{"compound": "C14 TiCr2", "space_group": "P63/mmc", "method": "r²SCAN+rVV10", "DOS within ~0.4 eV of EF [states/eV per atom]": 0.670}
{"compound": "K4NiO4", "space_group": "C2/m, monoclinic", "system": "non-spin-polarized", "method": "MS0", "DOS within ~0.4 eV of EF [states/eV per atom]": 0.974}
{"compound": "In2Al4P3Bi3", "space_group": "P3m1", "method": "r²SCAN+D4", "DOS within ~0.4 eV of EF [states/eV per atom]": 0.124}
{"compound": "PtMoO4", "space_group": "P2/c", "method": "GGA-PBEsol", "DOS within ~0.4 eV of EF [states/eV per atom]": 0.383}
{"compound": "Au7Ni2In2", "space_group": "C2/m, monoclinic", "system": "cell parameters taken from Au7Ag2In2", "method": "r²SCAN", "DOS within ~0.4 eV of EF [states/eV per atom]": 0.487, "spin polarization near EF [%]": -37.64, "maximum site-projected spin moment [μB]": 0.820}
{"compound": "ordered HfSe1.75Te0.25", "space_group": "P3m1, trigonal", "system": "-3% isotropic strain within the (0001) plane", "method": "vdW-DF-cx", "DOS within ~0.4 eV of EF [states/eV per atom]": 0.179}
{"compound": "Ni5Cu7", "space_group": "P3m1, trigonal", "system": "-1.2% isotropic strain within the (0001) plane", "method": "r²SCAN", "DOS within ~0.4 eV of EF [states/eV per atom]": 0.727, "maximum site-projected spin moment [μB]": 0.636}
{"compound": "BaGa6", "space_group": "Cmcm", "method": "HSEsol", "DOS within ~0.4 eV of EF [states/eV per atom]": 0.270}
{"compound": "WAsS5", "space_group": "C2/c, monoclinic", "system": "cell parameters taken from WPS5", "method": "GGA-PBEsol", "DOS within ~0.4 eV of EF [states/eV per atom]": 0.400}
{"compound": "Al3B3N4P2", "space_group": "P3m1, trigonal", "method": "LAK", "remark": "doubtful: the average over energy may be far from the value at the Fermi level itself, and can even change the other way", "DOS within ~0.4 eV of EF [states/eV per atom]": 0.089}
{"compound": "ReW3S7Te", "space_group": "P3m1", "method": "rVV10", "remark": "doubtful", "DOS within ~0.4 eV of EF [states/eV per atom]": 0.343, "spin polarization near EF [%]": 10.84, "maximum site-projected spin moment [μB]": 0.370}
{"compound": "Ce2CuAuO2S2", "space_group": "P2_1/m, monoclinic", "method": "r²SCAN", "DOS within ~0.4 eV of EF [states/eV per atom]": 0.813, "spin polarization near EF [%]": 72.58, "maximum site-projected spin moment [μB]": 0.681}
{"compound": "ZrMn6GaSi5", "space_group": "P-6m2, hexagonal", "method": "GGA-PBEsol", "DOS within ~0.4 eV of EF [states/eV per atom]": 0.786, "spin polarization near EF [%]": 26.35, "maximum site-projected spin moment [μB]": 1.577}
{"compound": "Mo2C", "space_group": "Pbcn", "method": "LAK", "DOS within ~0.4 eV of EF [states/eV per atom]": 0.536}
{"compound": "TiRuBi2O8", "space_group": "Amm2", "method": "v2-sregTM", "DOS within ~0.4 eV of EF [states/eV per atom]": 0.390}
{"compound": "ScCrO4", "space_group": "I4_1/amd, tetragonal", "system": "opposite spins on successive (001) layers", "method": "OFR2", "DOS within ~0.4 eV of EF [states/eV per atom]": 0.393, "maximum site-projected spin moment [μB]": 0.845}